| crystal | symmetry | case | functional | result |
|---|---|---|---|---|
| Ca2SeTe | P4/mmm | neutral Ca vacancy (next to 2 Se and 4 Te), 32-atom cell | HSE06 hybrid DFT | theoretical widest gap near the Fermi level 2.316 eV; largest spin moment on one atom 0.177 μB |
| intermetallic BaYPt2 (1 1 0) | #123 | slab thickness = 7.5 Å | MS-PBEl | theoretical band gap 0.0 eV |
| In5N3P2 | #160 | - | DFT (PBEsol) | elastic constant C33 182.8 GPa; elastic constant C44 30.67 GPa; Poisson's ratio (Hill average) 0.330; Vickers hardness (empirical estimate) 5.445 GPa; longitudinal speed of sound in a polycrystal 4.900 km/s; transverse speed of sound in a polycrystal 2.469 km/s |
| LiBaGaP2 | C2/m | (100) surface, 16.2 Å film | HSE06 hybrid DFT | theoretical smallest direct gap 1.167 eV |